Calculated properties

Te₇S [P3₂21] (temperature: 300) was studied in r2SCAN+rVV10, where its lattice thermal conductivity along the most conductive direction at room temperature (BTE, r2SCAN) equals 1.56 W m⁻¹ K⁻¹, its isotopically pure average lattice thermal conductivity at room temperature (r2SCAN, BTE) equals 0.89 W m⁻¹ K⁻¹, its Γ_4ph/Γ_total of heat-carrying phonons at room temperature (r2SCAN, BTE) equals 7.5 % and its phonon MFP at 50% of cumulative κ_L at room temperature from the Boltzmann transport equation with r2SCAN equals 27.9 nm.
potassium indium antimonide (KInSb₄) [Fdd2] was studied in r2SCAN meta-GGA, where its bulk elastic modulus equals 27 GPa.
Within r2SCAN meta-GGA, NbWTc₂ intermetallic [Fm-3m] is found to have a bulk elastic modulus of 287 GPa.
Within r2SCAN meta-GGA, BeAlAsTe [Pmm2] is found to have a crystallographic density D_x of 4.33 g/cm3, an energy relative to competing phases of 69 meV atom⁻¹ and a crystal binding energy relative to isolated atoms of 3.61 eV per atom.
PtGeO4 [Fdd2] was studied in r2SCAN meta-GGA, where its enthalpy of formation equals -1.2 eV per atom.
gallium silicide (GaSi₂) [Pmma] was studied in a learned potential, on a structure that the potential relaxed and DFT didn't, where its MLIP-relaxed volume (no DFT relaxation) equals 19.35 A^3/atom, its MLIP formation energy (MLIP-relaxed structure, no DFT relaxation) equals 0.136 eV per atom and its energy relative to competing phases from a machine-learning potential, on a geometry optimized with the potential but not with DFT equals 136 meV atom⁻¹.
Within r2SCAN meta-GGA, a (211)-oriented surface of L12 Ni₃Si (without spin polarization) is found to have a work function of 4.8 eV.
Within r2SCAN meta-GGA, iron titanium oxide (Fe₅TiO₈) [R-3m] is found to have a bulk elastic modulus of 189 GPa.
Within r2SCAN+rVV10, NOF [Pnma] is found to have an enthalpy of formation of -0.5 eV per atom.
Within r2SCAN+D4, Zr₄N₃Cl₂ [P-3m1] is found to have a G of 46 GPa and an elastic modulus of 116 GPa.
ReIr₂ intermetallic [P6₃/mmc] was studied in r2SCAN+rVV10, where its volume equals 14 A^3/atom.
Within r2SCAN+rVV10, Ca₂(O₂)F₂ [P6₃/mmc] is found to have a volume of 14 A^3/atom.
Within Boltzmann transport at a constant relaxation time (r2SCAN's bands fitted to HSE06's, with spin-orbit coupling), WC-type HfS [P-6m2] is found to have a maximum n-type power factor at room temperature (τ = 10 fs) of 17.3 μW/(cm K²), a maximum n-type power factor along the best axis at room temperature (τ = 10 fs) of 18.2 μW/(cm K²), a S (undoped, T = 300 K) of 38 uV/K, an electron conductivity effective mass m*_c (n = 10²⁰ cm⁻³, T = 300 K) of 0.69 m_e, a S (n-type, 10²⁰ cm⁻³, 300 K, constant τ) of -96 uV/K and a conductivity effective mass at a hole concentration of 10²⁰ cm⁻³ and 300 K of 0.17 m_e.
KSr₃Ti₂Ta₂O₁₂ [P4/mmm] was studied in r2SCAN meta-GGA, where its net spin moment equals 0.0 Bohr magnetons per atom.
Within r2SCAN with the coupling to phonons, Ti4Nb4C5N3 [R-3m] (spin-orbit: if heavy) is found to have a Sommerfeld coefficient γ (r2SCAN, SOC-corrected where applicable) of 22.53 mJ/(mol K²).
Within r2SCAN meta-GGA, MgZnF4 [Cmmm] is found to have an optical dielectric constant calculated with r2SCAN of 2.16.
Within derived from AMSET without the carriers' screening of phonons (r2SCAN's bands fitted to HSE06's, with spin-orbit coupling), and from the phonons' Boltzmann equation (r2SCAN+rVV10), barium telluride (BaTe₃) [P-42₁m] (temperature: 300) is found to have a maximum p-type thermoelectric figure of merit at 600 K (κ_L scaled from 300 K) of 1.16.
Ag₃Ge₅As₆ [I-43m] was studied in r2SCAN meta-GGA, where its volume equals 22 A^3/atom.
A (100)-oriented surface of Ge₃AsP₃ [Pnma] was studied in r2SCAN meta-GGA, where its specific surface energy equals 0.3 J m-2.
In₂Sn intermetallic [P-3m1] was studied in r2SCAN meta-GGA, where its crystallographic density D_x equals 7.21 g/cm3, its crystal binding energy relative to isolated atoms equals 2.60 eV per atom and its density of states at the Fermi level equals 0.52 per eV per atom.
Within r2SCAN+rVV10, OF₂ [Imm2] is found to have an enthalpy of formation of 0.0 eV per atom.
Within r2SCAN meta-GGA, lithium magnesium aluminum fluoride (LiMgAlF₆) [P312] is found to have a Debye sound velocity of 4.74 km s⁻¹, a maximum speed of sound in any direction of 7.68 km s⁻¹, a slowest speed of sound in any crystal direction of 3.97 km s⁻¹, a Z_ac (polycrystalline) of 23.9 MRayl and a Cahill's glass limit of the phonon thermal conductivity at room temperature of 1.48 W m⁻¹ K⁻¹.
potassium telluride (KTe₂) [Imm2] was studied in r2SCAN, for the best-conducting or the mean polarisation (remark: above a zero of ε1 at 0.98 eV that is too damped to count), where its lowest plasmon energy for the electric field along the most conductive direction or averaged over directions equals 4.13 eV.
LaBeB₃O₇ [Pc] was studied in r2SCAN meta-GGA, where its G equals 125 GPa and its elastic modulus equals 304 GPa.